ScSbSe₃ in R3m, T/K = 300; r2SCAN+rVV10; third- to second-order force ratio F_3/F_2 in percent at classical thermal displacements: 18; 4ph percentage of the scattering rate of heat-carrying modes: 6; coherence contribution to lattice thermal conductivity in percent: 4
BaMn2FeSi2O9 in C2, at 300 K; r2SCAN+U; third- to second-order force ratio F_3/F_2 in percent at classical thermal displacements: 15; 4ph percentage of the scattering rate of heat-carrying modes: 22; coherence contribution to lattice thermal conductivity in percent: 45
HoWB4 in Pbam, at 300 K; r2SCAN; third- to second-order force ratio F_3/F_2 in percent at classical thermal displacements: 11; 4ph percentage of the scattering rate of heat-carrying modes: 3; coherence contribution to lattice thermal conductivity in percent: 1
chromium vanadium fluoride (CrVF₆) in R3̄, T/K = 300; r2SCAN+U; third- to second-order force ratio F_3/F_2 in percent at classical thermal displacements: 18; 4ph percentage of the scattering rate of heat-carrying modes: 7; coherence contribution to lattice thermal conductivity in percent: 4
δ-Al₃Pd₂, T/K = 600; r2SCAN; third- to second-order force ratio F_3/F_2 in percent at classical thermal displacements: 25; 4ph percentage of the scattering rate of heat-carrying modes: 9; coherence contribution to lattice thermal conductivity in percent: 3
SrMnO₄B in Pnma, T/K = 300; r2SCAN+U; third- to second-order force ratio F_3/F_2 in percent at classical thermal displacements: 14; 4ph percentage of the scattering rate of heat-carrying modes: 11; coherence contribution to lattice thermal conductivity in percent: 12
copper cobalt chromium oxide (CuCoCrO₄) in P4₁22, T/K = 600; r2SCAN+U; third- to second-order force ratio F_3/F_2 in percent at classical thermal displacements: 20; 4ph percentage of the scattering rate of heat-carrying modes: 16; coherence contribution to lattice thermal conductivity in percent: 22
ZrB12 in Fm-3m, at 300 K; r2SCAN; third- to second-order force ratio F_3/F_2 in percent at classical thermal displacements: 14; 4ph percentage of the scattering rate of heat-carrying modes: 6; coherence contribution to lattice thermal conductivity in percent: 8
C15 Co₂Ta in Fd3̄m, T/K = 600; r2SCAN; third- to second-order force ratio F_3/F_2 in percent at classical thermal displacements: 16; 4ph percentage of the scattering rate of heat-carrying modes: 11; coherence contribution to lattice thermal conductivity in percent: 5
potassium protactinium selenide (K₂PaSe₃) in C2/m, T/K = 300; r2SCAN+rVV10; third- to second-order force ratio F_3/F_2 in percent at classical thermal displacements: 21; 4ph percentage of the scattering rate of heat-carrying modes: 9; coherence contribution to lattice thermal conductivity in percent: 7
K2MgZn2Se4 in C2/m, at 300 K; r2SCAN+rVV10; third- to second-order force ratio F_3/F_2 in percent at classical thermal displacements: 23; 4ph percentage of the scattering rate of heat-carrying modes: 30; coherence contribution to lattice thermal conductivity in percent: 24
ZnNaHP₂O₇ in P1̄, T/K = 300; r2SCAN; third- to second-order force ratio F_3/F_2 in percent at classical thermal displacements: 14; 4ph percentage of the scattering rate of heat-carrying modes: 17; coherence contribution to lattice thermal conductivity in percent: 29